Calculated properties

- FeRh3Al4 [P4/mmm, no. 123]: r²SCAN average iron spin moment with its induced spin polarisation included 1.21 Bohr magnetons
- Hf2NiAu3Al2 [P3m1, no. 156]: r²SCAN ħω_p (intraband, unscreened) 3.26 eV, lowest principal unscreened plasma frequency 2.06 eV, lowest plasmon energy ħω_pl 14.09 eV, solar absorptance of an opaque sample 50 %, luminous transmittance of a 10 nm thick film 26 %, spectral extent of optical hyperbolicity 0.06 eV
- Sr8MgIn2 [Immm, no. 71]: r²SCAN Sr–Sr nearest-neighbor distance 3.46 angstrom, dNN(Sr–In) 3.59 angstrom, dNN(Sr–Mg) 3.68 angstrom
- La5Sn2NTe [P4/mmm]: r²SCAN+rVV10 calculated band-gap energy (incl. SOC) 0.00 eV
- Mn2CoIr [I-4m2, no. 119]: r²SCAN heat of formation -0.25 eV/atom
- Fe5Ni6Zn [Immm, no. 71]: r²SCAN mean Bader charge on iron atoms 0.35 e, mean Bader charge on nickel atoms -0.32 e, mean Bader charge on zinc atoms 0.16 e
- ordered Sr0.25Ca0.75 [Imm2, no. 44]: r²SCAN calculated E_gap 0.00 eV
- V2RhPd3 [Pmm2, no. 25]: r²SCAN ρλ along the worst axis 21.8 ×10⁻¹⁶ Ω m²
- Tl2PaNp2Se6 [C2/m, no. 12]: r²SCAN+rVV10 shifted to the HSE06 gap calculated absorption onset energy minus bandgap 0.13 eV, direct absorption edge (α = 10 μm⁻¹) 2.75 eV, α at 589 nm (direct transitions only) 3.0 per μm, limiting efficiency of a 0.5-micrometre-thick solar cell based on the direct absorption spectrum 18.3 %
- Ac2SiI2 [R-3m]: HSE06 calculated E_gap 0.83 eV
- Pt2AuBi4 [Fd-3m, no. 227]: r²SCAN+rVV10 average volume per atom 27.7 Å³/atom
- CaNi2Sn [R-3m, no. 166]: r²SCAN size of the Ni NMR quadrupolar coupling CQ 13.2 MHz, frequency of the uppermost Ni NQR line 6.59 MHz, EFG tensor eigenvalue Vzz for Sn 24.1 ×10²¹ V/m², asymmetry parameter of the electric field gradient at Sn 0.00
- LiTi2O4 [P2/m, no. 10]: r²SCAN+U imaginary dielectric function ε2 (interband only) at 0.5 eV 7.0, imaginary dielectric function ε2 (interband only) at 0.75 eV 6.2, imaginary dielectric function ε2 (interband only) at 1 eV 5.5, imaginary dielectric function ε2 (interband only) at 1.25 eV 3.5, imaginary dielectric function ε2 (interband only) at 1.5 eV 2.0, imaginary dielectric function ε2 (interband only) at 2 eV 0.59
- ordered Mg0.5Zn0.5Se [Pna21, no. 33]: HSE06 calculated E_gap 3.13 eV
- Ag7Ga [Fm-3m, no. 225]: r²SCAN C_abs/V of a small sphere in water (400–700 nm) 24 μm²/μm³, C_abs/V of a small sphere in water (700–1350 nm) 1.6 μm²/μm³
- ScHf2Ni4Ge4 [Immm, no. 71]: r²SCAN dNN(Ni–Ge) 2.38 angstrom, dNN(Sc–Ge) 2.74 angstrom, dNN(Hf–Ni) 2.81 angstrom
- ordered CoTeBr0.5Cl0.5 [Pmm2, no. 25]: r²SCAN+rVV10 largest sphere-integrated spin magnetisation 0.51 Bohr magnetons
- ScPd4In [C2/m, no. 12]: r²SCAN λ_dip (reflectance) 410 nm, dip reflectivity R_dip 46 %
- BaAcAg4 [P6/mmm]: r²SCAN ρλ along the worst axis 36.3 ×10⁻¹⁶ Ω m²
- CaPtSi [Pnma, no. 62]: r²SCAN imaginary dielectric function ε2 (interband only) at 0.5 eV 55, imaginary dielectric function ε2 (interband only) at 0.75 eV 44, imaginary dielectric function ε2 (interband only) at 1 eV 30, imaginary dielectric function ε2 (interband only) at 1.25 eV 24, imaginary dielectric function ε2 (interband only) at 1.5 eV 19, imaginary dielectric function ε2 (interband only) at 2 eV 9.0
- V2WFe [Pmma, no. 51]: r²SCAN ε1 at 633 nm -2.3, imaginary part of the dielectric function at 633 nm 29
- Sc(OH)I2·5H2O [P-1, no. 2]: r²SCAN+rVV10 shifted to the HSE06 gap refractive index n (λ → ∞) 1.69, high-frequency dielectric constant ε∞ 2.85, refractive index at 589 nm 1.72, optical birefringence (λ → ∞) 0.055, birefringence at 589 nm 0.057, reciprocal dispersive power 34
- ZrAgZnIn [Pmmm, no. 47]: r²SCAN (remark: metallic, and in good metals electrons carry most of the heat) B/G 2.62, speed of sound (longitudinal) 4.28 km s⁻¹, transverse sound velocity 2.15 km s⁻¹, vm 2.41 km s⁻¹, characteristic Debye temperature Θ 269 K, glass limit of κ_lat 0.67 W/mK
- LaAlSn [I41md]: r²SCAN average volume of lanthanum atoms by Bader partitioning 25.5 Å³, average volume of aluminum atoms by Bader partitioning 17.3 Å³, average volume of tin atoms by Bader partitioning 38.3 Å³